Simulation summary

B3 AlP, Ta_{Al} | HSE06 hybrid DFT | ZPL energy for hole capture by the 0 charge state 1.32 eV | lattice relaxation energy for hole capture by the 0 charge state 0.19 eV | ⟨ħω⟩ (h⁺ capture, initial q = 0) 42 meV | lower bound on the HR factor for hole capture at charge 0 4.4 | crossing-point barrier for nonradiative multiphonon hole capture by the center in charge state 0 1.74 eV | PL band maximum ħω_max for radiative capture of a VBM hole in charge state 0 1.14 eV
gas-phase dissociative electron attachment e⁻ + isoprene → CH2CHC(CH2)2⁻ + H, parent molecule: 2-methyl-1,3-butadiene | PBE0-D3(BJ)//ωB97X-D3(BJ) (remark: not checked against measurements) | 0 K thermochemical limit for the reaction 3.08 eV
gas-phase dissociative electron attachment e⁻ + Nb(NEt2)2 → Nb(NEt2) + NEt2⁻ | PBE0-D3(BJ)//ωB97X-D3(BJ) (remark: not checked against measurements) | 0 K thermochemical limit for the reaction 2.97 eV
polar orthorhombic (space group No. 29) Hf0.5Zr0.5O2 co-substituted with Gd (12.5% of cation sites) and Ti (6.25% of cation sites) plus compensating O-site vacancies (3.12% of O sites), unstressed, disorder represented by a single Hf13Zr13Gd4Ti2O62 quasirandom cell | r2SCAN+rVV10 (remark: the polar phase is strongly distorted) | effective coordination number of Ti 5.4 | d_mean(Ti), bond length 1.957 Å | effective coordination number of O 3.3 | d_mean(O), bond length 2.132 Å
aqueous-phase complexation reaction Hf(OH)4(H2O)2 + C6H8O7 ⇌ Hf(C6H5O7)(OH)(H2O)3 + 2 H2O, ligand, in any protonation state: citrate | r2SCAN-D4/SMD//B3LYP-D4 with 12 explicit outer waters (remark: not checked against measurements, and ωB97M-V/SMD's mean absolute error on binding constants is 1.8 log units) | logarithmic equilibrium constant log K at 25 °C 14.2
gaseous CH3CF2CF2 | ωB97M-V//ωB97X-D3(BJ) (remark: not checked against measurements) | IP_ad 8.44 eV
ZnGaInO4 (P2/m), boron diffusing interstitially, with its cations ordered, path: the lowest for long-range travel along one line, charge +3 | HSE06 hybrid DFT (remark: a rival form or path lies close; not checked against measurements) | lowest principal component of the activation elastic dipole tensor, transition state minus the orientation average of the ground state (positive if the crystal expands) -0.8 eV | middle eigenvalue of ΔP = P_saddle − ⟨P_ground state⟩, with ⟨ ⟩ the average over orientations (positive for lattice expansion) 3.8 eV | highest principal value of the activation elastic dipole tensor (saddle point minus orientation-averaged ground state, positive for expansion) 6.0 eV
the aqueous oxidation of the Si-Ge bond of SiH2(OH)-Ge(SiH3)3 (a cluster model of SiGe) by HO2⁻, 3 further explicit waters, etchant at 1 mol/L, multistep oxidation | ωB97M-V/C-PCM//B3LYP-D4 (remark: this method missed its lab check; ωB97M-V's barriers for Ge and SiGe are far above those from measured etch rates) | overall free-energy barrier ΔG‡ (25 °C, largest climb from the reactants or any earlier minimum) 29.6 kJ/mol | log10 of the pseudo-first-order Eyring rate constant per bond in s⁻¹ at 25 °C and 1 mol/L etchant 7.6
In-Ga-Zn oxide (amorphous, 2:1:1 metal atomic ratio), O atom (bonded to 3 In and 1 Ga at 1.85 to 2.61 Å), defect-free, melt-quenched sample 2 | r2SCAN meta-GGA (remark: such values missed their lab check; a learned potential made the glass) | ¹⁷O quadrupole coupling constant (C_Q) 4.49 MHz | asymmetry parameter η of the electric field gradient tensor 0.70
(0001) face of 4H-SiC with a single OH on every outermost silicon, bis(ethylcyclopentadienyl)ruthenium adsorbed, 0.98 nm² periodic slab, gas held at 10 Pa | transition-state theory on r2SCAN+rVV10 (remark: not checked against measurements; on the hexagonally stacked one of this polytype's two terraces) | log10(equilibrium coverage) of the molecularly adsorbed species at 250 °C, as a fraction of sites and with reactions neglected -6.8
grain boundary diffusion of N in bcc Mo along the Σ3(112)[1-10] symmetric tilt boundary | r2SCAN meta-GGA (remark: this method missed its lab check) | Em of interstitial N along [1-10] 1.66 eV | Em of interstitial N along [11-1] 1.79 eV
W(110), with half a layer of O in threefold hollows (2×1), reaction aniline → C6H6N* + H* (by C-H scission, on the surface's metal atoms), 1.13 nm² cell | rev-vdW-DF2//r2SCAN+rVV10 (remark: not checked against measurements) | reaction energy with the products still adsorbed, referenced to the separated reactants -0.59 eV
diamond cubic Si (Fd-3m), Co on Si's site, neutral, 1 unpaired electron, 1e20 defects/cm³, 300 K, relaxation-time approximation | HSE06 (partly with r2SCAN force constants) + T-matrix and Boltzmann transport (remark: the same calculation in r2SCAN missed its lab check; leaves out scattering by the defect's spin or reorientation; rough, as its electronic state depends on the k-points) | vibrational frequency below which modes carry 50% of the phonon heat flux 2.7 THz | MFP below which phonons contribute 50% of the lattice thermal conductivity 75 nm
the gas-phase reaction Hf(CH3O)3Cp + Si(NH2)4 → Hf(NHSi(NH2)3)(CH3O)3 + CpH, second reactant: a molecular model of an amino group; surface modeled: silicon nitride | ωB97M-V//ωB97X-D3(BJ) (remark: not checked against measurements; another of the model's groups binds in the highest saddle, which may lie too low) | Δ‡H at 298 K (singlet PES, referenced to separated reactants) 54.3 kJ/mol
hydroxylated monoclinic HfO2 (-111) facet with 2.3 terminal OH and 2.3 μ-OH groups per nm², Ru atom (in C5H5Ru; bonded to 5 C, and to 3 O and Hf of the surface) of the adsorbed product of the step O-H* + RuCp2 → O-Ru(C5H5)* + CpH, surface coverage 0.76 nm⁻² | r2SCAN+rVV10 (remark: the product may have lower forms) | Ru-C bond length (min) 2.13 Å | longest Ru-C bond distance 2.15 Å | min. Ru-O bond length (to surface) 2.10 Å | d_max(Ru–O_surf) 2.24 Å | Ru–Hf bond length to the surface 2.83 Å | height above the topmost non-hydrogen atom of the adsorbate-free surface 0.2 Å
Al3Ru2 (I4/mmm), r2SCAN-relaxed structure | r2SCAN + SOC + Boltzmann transport with a constant mean free path (remark: the same calculation in r2SCAN missed its lab check; so anisotropic that a polycrystal's value can lie far from the mean) | Hall carrier concentration nH at 295 K (from the magnitude of the mean RH) 1.93 ×10²² cm⁻³ | Hall mobility per nm of mean free path at 295 K 1.88 cm² V⁻¹ s⁻¹
magnesium-doped ZrO2 in the polar Pca2_1 phase, Mg on 3.12% of cation sites with compensating V_O on 1.56% of O sites, zero stress, single Zr31MgO63 SQS cell, homogeneous polarization switching with polar and spacer layers interchanged | DFT-LDA (remark: not checked against measurements) | ferroelectric switching barrier 39.1 meV per formula unit | ΔE between final and initial polarization states, E_final − E_initial, with dopants kept on their original sites 21.4 meV per formula unit | half the switched polarization along c 52.1 μC cm⁻²
bare Si(001)-2×1 surface with one Ge atom occupying the closest equivalent top-layer position that has no bond to the site, reaction SiH2Cl2(g) → SiHCl2* + H* (dissociative adsorption) at the two atoms of one dimer (bare Si and bare Si), surface cell area 2.36 nm² | rev-vdW-DF2//r2SCAN+rVV10 (remark: not checked against measurements) | pre-reaction adsorption energy, negative when bound -0.49 eV | reaction energy relative to the separated reactants -2.17 eV
AlEt3 adsorbed on Ge(100)-(2×1), with one Cl on each dimer atom, undissociated, 0.78 molecules/nm² | r2SCAN+rVV10 (remark: at best metastable, as a reacted form is lower in r2SCAN+rVV10) | shortest adsorbate–surface Al–Cl distance 2.76 Å | largest Al-C bond length change, adsorbed minus free molecule 0.015 Å
GeSi3 (P-4m2), Mn_{Ge}, ordered alloy | DD-RSH-CAM (remark: this method missed its lab check) | minimum stable charge q_min -1 e
an isolated pair of neutral Br atoms, lowest electronic state found, relative to the separate atoms | scalar-relativistic LDA (remark: not checked against measurements) | E_int at R = 2.2 Å -3.111 eV
amorphous In-Ga-Zn oxide (In:Ga:Zn = 1:1:2), O atom (bonded to 2 Ga and 1 Zn; 3.23 Å from the defect) at an O vacancy (charge +2; the missing O was bonded to 2 Ga and 1 Zn; nearest metals Ga at 2.1 Å, Zn at 2.4 Å, Zn at 3.1 Å, Ga at 3.2 Å and Zn at 3.5 Å) | r2SCAN meta-GGA (remark: not checked against measurements; a learned potential made the glass; without the cell's charged background, about 0.2 eV higher per unit of positive charge; with the core hole its sign may differ) | O 1s XPS binding energy shift (initial-state approximation) referenced to the mean of all O sites in the defect-free film 0.12 eV | O 1s binding energy shift in the initial-state approximation, relative to the same atom without the defect 0.09 eV
pyridine adsorbed on dried amorphous SiO2, with strained, exposed Si and 1.4 free OH per nm², coverage 0.69 per nm², intact | r2SCAN+rVV10 (remark: one small patch, and a learned potential made the glass; the surface is metastable, as it has a lower form) | adsorbate charge state from Bader charge analysis (net charge, electron gain negative) 0.07 e | change in vacuum level on adsorption -1.39 eV
gas-phase dissociation SiF3(OEt) → SiF2(OEt) + F | PBE0-D3(BJ)//ωB97X-D3(BJ) (remark: not checked against measurements) | bond dissociation energy at 0 K 6.76 eV
TS for inward diffusion of O at Cu(100), O coverage 1.7 atoms/nm², between the most stable surface site and the most stable subsurface site up to 2.15 Å deep | rev-vdW-DF2 | lower of the two O vibrational frequencies perpendicular to the path (host atoms fixed) 386 1/cm | ν⊥(O) (higher of two modes perpendicular to the path, fixed host) 399 1/cm
the reaction Ru(EtCp)(dmpd)* → Ru(EtCp)* + dmpd* on Ru(0001) precovered with 0.6 dmpd per nm², 1.59 nm² cell, dmpd: 2,4-dimethylpentadienyl | optB88-vdW//rev-vdW-DF2 (remark: the same calculation in rev-vdW-DF2 missed its lab check on clean surfaces' barriers; the path may rise further; only an estimate, as no saddle converged; further bonds break past the saddle) | activation barrier relative to the adsorbed reactant 1.01 eV
the aqueous cleavage of the Si-N bond of Si(NH2)3-NHSi(CH3)3 (a cluster model of SiCN) by H3PO4, 3 further explicit waters, etchant at 1 mol/L, associative path | ωB97M-V/C-PCM//B3LYP-D4 (remark: this method missed its lab check) | relative Gibbs energy of adduct IM7 at 25 °C (separated reactants = 0) -63.1 kJ/mol | Gibbs energy of the eighth transition state relative to the separated reactants (H transfer, 25 °C) -53.6 kJ/mol | Gibbs energy of the eighth intermediate relative to the separated reactants (adduct, 25 °C) -52.5 kJ/mol | Gibbs energy of the ninth transition state relative to the separated reactants (Si-N breaks, 25 °C) -45.0 kJ/mol | G(product complex) − G(separated reactants) at 25 °C -87.2 kJ/mol
non-polar orthorhombic (Pbcn) HfO2 with Zr on 50% of the cation sites, with the dopants filling adjacent cation planes in turn, normal to the polar phase's c axis, variable-cell relaxation to zero stress, Hf16Zr16O64 supercell | DFT-LDA | pseudocubic lattice parameter, shortest axis 4.943 Å | length of the middle pseudocubic axis 5.135 Å | max(apc, bpc, cpc) 5.591 Å
a parallel bilayer of H-MoTe2 in AbA BcB stacking, under a vertical pressure of 2 GPa, sites lettered from the bottom, anions in capitals | rev-vdW-DF2 (remark: not checked against measurements) | electrostatic potential offset between vacuum plateaus (top minus bottom) -84.9 mV | interlayer shear mode frequency in the rigid-layer approximation 21.7 1/cm | rigid-layer compressional mode frequency 34.0 1/cm | splitting between the two highest valence bands at K 103 meV | average electrostatic potential at the top-layer atoms relative to the bottom-layer atoms -79.6 mV
clean Ge(001)-(2×1) surface, reaction C (second layer) + Ge (top layer) → C (top layer) + Ge (second layer) (direct exchange between the top two layers; the two bonded atoms swap places directly, with no adatom or vacancy to help), surface cell area 2.56 nm² | rev-vdW-DF2//r2SCAN+rVV10 (remark: not checked against measurements) | energy of the products relative to the reactants 0.03 eV
bare Mo(110) versus dried amorphous SiO2, with strained, exposed Si and 1.4 free OH per nm², initial uptake of MoCl5 after the inhibitor (dimethylamino)trimethylsilane (100 Pa; a layer with a one-molecule gap in each cell wherever it stays, which leaves dried SiO2 with none), at 10 Pa precursor | transition-state theory on rev-vdW-DF2//r2SCAN+rVV10 (no better than guessing on published processes) (remark: this method missed its lab check on sticking probabilities; first steps on ideal surfaces, not a film's selectivity; one patch of a glass that a learned potential made; the limits are for a further step that takes 1 s or no time; the slab has a lower form; this approach missed its lab check on selectivity; uptake on Mo(110) may be too high; uptake on dried SiO2 may be too high) | lower limit of log10 of the uptake rate on Mo(110) over that on dried SiO2 (550 °C) 0.0 | upper limit of log10 of the uptake rate on Mo(110) over that on dried SiO2 (550 °C) 1.6
gallium-doped Hf0.5Zr0.5O2 in the polar Pca2_1 phase, Ga on 18.8% of cation sites with compensating V_O on 4.69% of O sites, unstressed, disorder represented by a single Hf13Zr13Ga6O61 quasirandom cell | r2SCAN+rVV10 | density 7.701 g/cm³ | effective infrared-active mode frequency 296 1/cm